1. SnNb2Zr (space group Cmcm): r2SCAN real part of the dielectric constant at a wavelength of 633 nm 0.10, imaginary permittivity ε″ at 633 nm 23